First-principles data

| Compound | Case | Functional | Remark | Infrared intensity (per cell, summed over both in-plane directions) [km/mol] |
|---|---|---|---|---|
| α-cristobalite SiO<sub>2</sub>(101) with a single-silanol density of 4.9 nm⁻² | band of the O-H stretch of weakly hydrogen-bonded OH bonded to Si (the higher in wavenumber of 2 such; 3 modes per cell) at the reacting site before the step O-H* + Hf(OMe)4 → O-Hf(OMe)3* + MeOH, 1.6 nm² cell | DFT-PBEsol | not checked against measurements; rough, from few k-points | 1200 |